| Compound | System | Functional | Remark | Result |
|---|---|---|---|---|
| an O vacancy near the interface of GeO2 on Ge(001) | 1.9 Å into the amorphous GeO2 from interface 1, total charge 0, reaction: Ge-Ge + HF → Ge-F + H-Ge | RPBE | one path at one site in one model; an end point may not be fully relaxed; not checked against measurements | forward energy barrier 1.57 eV |
| intact Si–O bond near the interface of monoclinic-phase HfO2(001) on amorphous SiO2 | 0.6 Å into the amorphous SiO2 from interface 1, total charge 0, reaction: Si-O + NH3 → Si-NH2 + H-O | DFT-r2SCAN | one path at one site in one model; the bonds that change differ from those named; more than one step, with one saddle converged; not checked against measurements | forward energy barrier 1.60 eV; activation energy for the reverse reaction, Ea,r 1.27 eV |
| a regular Si-N bond near the interface of Si3N4 on the polar faces of Al0.25Ga0.75N | 1.1 Å into the amorphous Si3N4 from interface 2, the N face, (000-1), of Al0.25Ga0.75N against Si3N4, total charge 0, reaction: Si-N + H2 → Si-H + H-N | DFT-r2SCAN | one path at one site in one model; the bonds that change differ from those named; not checked against measurements | forward energy barrier 2.36 eV; activation energy for the reverse reaction, Ea,r 2.18 eV; reaction energy 0.18 eV |
| Si_2O≡Si dangling bond near the Si(001)/Al2O3 interface | 0.6 Å into the Si from interface 1, the upper (001) face of Si against Al2O3, total charge 0, reaction: Si-H + NH3 → Si-NH2 + H2 | RPBE | one path at one site in one model; the bonds that change differ from those named; not checked against measurements | forward energy barrier 0.88 eV |
| interfacial Ge dangling bond (Si₂Ge back-bonds) at SiO2 on unstrained Si0.5Ge0.5(001) | 0.5 Å into the Si0.5Ge0.5 from interface 2, total charge 0, reaction: Ge-H + NH3 → Ge-NH2 + H2 | DFT-r2SCAN | one path at one site in one model; an end point may not be fully relaxed; the path dips below its start; not checked against measurements | forward energy barrier 1.44 eV; reaction energy 1.19 eV |
| a regular Si-N bond near the interface of nitrided SiO2 on Si(001) | 0.0 Å into the amorphous SiO2 from interface 2, total charge 0, reaction: Si-N + H2 → Si-H + H-N | r²SCAN+rVV10 | one path at one site in one model; not checked against measurements | forward energy barrier 1.70 eV; activation energy for the reverse reaction, Ea,r 1.09 eV; reaction energy 0.61 eV |
| model 4 of an O vacancy near the interface of SiO2 on polar 4H-SiC faces | 3.3 Å into the amorphous SiO2 from interface 1, the Si face, (0001), of 4H-SiC against SiO2, total charge 0, reaction: Si-Si + a free H atom → Si• + H-Si, or a bridge of H | r²SCAN+rVV10 | one path at one site in one model; may include a change elsewhere in the stack; a doubtful saddle; no saddle lies above both ends; not checked against measurements | forward energy barrier 0.00 eV; activation energy for the reverse reaction, Ea,r 2.16 eV |
| regular Si–O bond in the interfacial region of HfO2 on Si(001) | 0.4 Å into the Si from interface 1, the upper (001) face of Si against HfO2, total charge 0, reaction: Si-O + H2O → Si-OH + H-O | RPBE | one path at one site in one model; the bonds that change differ from those named; not checked against measurements | forward energy barrier 1.39 eV; activation energy for the reverse reaction, Ea,r 0.82 eV; reaction energy 0.57 eV |
| a Si dangling bond (backed by two O and one Si) near the interface of SiO2 on Si0.75Ge0.25(110) strained to Si | 1.4 Å into the amorphous SiO2 from interface 1, total charge 0, reaction: Si-H + HCl → Si-Cl + H2 | HISS | one path at one site in one model; not checked against measurements | forward energy barrier 1.47 eV |
| a Ge dangling bond (backed by two Ge and one O) near the interface of Al2O3 on Ge(001) | 0.3 Å into the Ge from interface 2, the lower (001) face of Ge against Al2O3, total charge 0, reaction: Ge-H + H′2 → Ge-H′ + HH′ | DFT-r2SCAN | one path at one site in one model; more than one step, with one saddle converged; not checked against measurements | forward energy barrier 1.68 eV; activation energy for the reverse reaction, Ea,r 1.68 eV |
| Ga DB (As_2O back-bonded) near Al2O3/GaAs(001) with Ga termination | 0.8 Å into the GaAs from interface 1, the upper cation-terminated (001) face of GaAs against Al2O3, total charge 0, reaction: among the atoms of Ga• + HF, a step that breaks As-Ga, Al-O and F-H and forms Al-F | RPBE | one path at one site in one model; a more direct path may be much lower; the start is hardly a minimum; not checked against measurements | forward energy barrier 0.00 eV |
| dangling bond on a Si atom with two Si-Ge bonds and one Si-O bond near the interface of a HfO2/SiO2 gate stack on Si0.75Ge0.25(001) pseudomorphically strained to Si | 0.4 Å into the Si0.75Ge0.25 from interface 4, the lower (001) face of Si0.75Ge0.25 against SiO2, total charge 0, reaction: Si• + HF → Si-F + H | r²SCAN+rVV10 | one path at one site in one model; the released atom ends up bonded, not free; an end point may not be fully relaxed; more than one step, with one saddle converged; the path dips below its start; not checked against measurements | forward energy barrier 1.52 eV |
| O vacancy in the vicinity of the a-SiO2/a-La2O3 interface | 5.9 Å into the amorphous SiO2 from interface 1, total charge +1, reaction: Si-H-Si → Si-Si + H on a nearby anion | DFT-r2SCAN | one path at one site in one model; not checked against measurements | forward energy barrier 2.38 eV |
| near-interface O vacancy in HfSiO4/Si(001) | 7.1 Å into the amorphous HfSiO4 from interface 1, the upper (001) face of Si against HfSiO4, total charge +1, reaction: H in the O vacancy → the vacancy + H on a nearby anion | DFT-r2SCAN | one path at one site in one model; not checked against measurements | forward energy barrier 2.56 eV |
| dangling bond on a Ge atom back-bonded to two Ge and one Si, near the interface between SiO2 and unstrained Si0.25Ge0.75(001) | 0.5 Å into the Si0.25Ge0.75 from interface 2, total charge 0, reaction: Ge-H + HF → Ge-F + H2 | DFT-r2SCAN | one path at one site in one model; not checked against measurements | forward energy barrier 1.58 eV |
| regular Al-O bond near the Al2O3/4H-SiC(0001) interface | 1.3 Å into the amorphous Al2O3 from interface 1, the Si face, (0001), of 4H-SiC against Al2O3, total charge 0, reaction: Al-O + H2 → Al-H + H-O | r²SCAN+rVV10 | one path at one site in one model; the bonds that change differ from those named; not checked against measurements | forward energy barrier 1.21 eV; activation energy for the reverse reaction, Ea,r 0.34 eV; reaction energy 0.86 eV |
| threefold-coordinated Ge atom with one dangling bond and three Ge neighbours, near the interface between SiO2 and Ge(001) | 1.1 Å into the Ge from interface 2, total charge 0, reaction: Ge-H → bare Ge + H in a nearby bond | DFT-r2SCAN | one path at one site in one model; not checked against measurements | forward energy barrier 1.90 eV |
| a Ge dangling bond (backed by three Ge) near the interface of HfO2 on Ge(001) | 0.7 Å into the Ge from interface 2, the lower (001) face of Ge against HfO2, total charge -1, reaction: Ge-H + H in a bond of the channel → bare Ge + H2 | HISS | one path at one site in one model; the bonds that change differ from those named; not checked against measurements | forward energy barrier 1.01 eV; activation energy for the reverse reaction, Ea,r 1.73 eV; reaction energy -0.73 eV |
| V_O near the SiO2/GaN interface on the polar faces of GaN | 3.0 Å into the amorphous SiO2 from interface 1, the Ga face, (0001), of GaN against SiO2, total charge +1, reaction: Si-H-Si → Si-Si + H on a nearby anion | DFT-r2SCAN | one path at one site in one model; not checked against measurements | forward energy barrier 2.24 eV |
| near-interface O vacancy in Si4O5N2/Si(001) | 1.3 Å into the Si from interface 2, total charge 0, reaction: Si-Si + H2 → Si-H + H-Si | r²SCAN+rVV10 | one path at one site in one model; not checked against measurements | forward energy barrier 0.99 eV; activation energy for the reverse reaction, Ea,r 1.42 eV; reaction energy -0.43 eV |
| host O atom near the a-Al2O3/SnO(001) interface | 3.8 Å into the amorphous Al2O3 from interface 1, total charge +1, reaction: O-H → H on another O, sought towards the channel's middle | r²SCAN+rVV10 | one path at one site in one model; not checked against measurements | forward energy barrier 0.25 eV; activation energy for the reverse reaction, Ea,r 2.06 eV; reaction energy -1.82 eV |
| As dangling bond (backed by three Ga) near the interface of HfO2 on GaAs(110) | 1.2 Å into the GaAs from interface 2, the lower (110) face of GaAs against HfO2, total charge 0, reaction: As• + NH3 → As-NH2 + H | LC-ωPBE | one path at one site in one model; the released atom ends up bonded, not free; not checked against measurements | forward energy barrier 2.60 eV; activation energy for the reverse reaction, Ea,r 0.29 eV; reaction energy 2.30 eV |
| dangling bond on an As atom bonded to one Al, one Ga and one In, near the interface of Al2O3 with As-terminated In0.5Ga0.5As(001) | 1.1 Å into the In0.5Ga0.5As from interface 1, the upper As-terminated (001) face of In0.5Ga0.5As against Al2O3, total charge 0, reaction: As-H + H2O → As-OH + H2 | HISS | one path at one site in one model; an end point may not be fully relaxed; may include a change elsewhere in the stack; more than one step, with one saddle converged; not checked against measurements | forward energy barrier 1.85 eV |
| N dangling bond (backed by three Ga) near the interface of Al2SiO5 on GaN(0001) | 1.0 Å into the GaN from interface 2, the N face, (000-1), of GaN against Al2SiO5, total charge 0, reaction: N-H + H′2 → N-H′ + HH′ | HISS | one path at one site in one model; not checked against measurements | forward energy barrier 2.38 eV; activation energy for the reverse reaction, Ea,r 2.38 eV; reaction energy 0.00 eV |
| O vacancy in the vicinity of the a-HfO2/a-La2O3 interface | 0.5 Å into the amorphous La2O3 from interface 1, total charge 0, reaction: the O vacancy + H2 → 2 H on its cations | DFT-HSE06 | one path at one site in one model; the start was held apart, and is no minimum; the H2 is bound to the site; a doubtful saddle; no saddle lies above both ends; not checked against measurements | forward energy barrier 0.00 eV |
| O vacancy near the interface of amorphous SiO2 on monolayer MoS2 | 8.0 Å into the amorphous SiO2 from interface 1, total charge 0, reaction: Si-Si + H2 → Si-H + H-Si | RPBE | one path at one site in one model; may include a change elsewhere in the stack; not checked against measurements | forward energy barrier 1.87 eV; activation energy for the reverse reaction, Ea,r 3.10 eV; reaction energy -1.22 eV |
| In dangling bond (back-bonded to two P and one O) near the Al2O3/In-terminated InP(001) interface | 0.4 Å into the InP from interface 2, the lower cation-terminated (001) face of InP against Al2O3, total charge +1, reaction: In-H + H on an anion → bare In + H2 | DFT-r2SCAN | one path at one site in one model; not checked against measurements | forward energy barrier 0.65 eV; activation energy for the reverse reaction, Ea,r 0.31 eV; reaction energy 0.34 eV |
| regular Si-O bond near the o-Hf0.5Zr0.5O2(100)/a-SiO2 interface | 0.6 Å into the amorphous SiO2 from interface 1, total charge 0, reaction: Si-O + HCl → Si-Cl + H-O | RPBE | one path at one site in one model; not checked against measurements | forward energy barrier 2.93 eV; activation energy for the reverse reaction, Ea,r 1.76 eV; reaction energy 1.17 eV |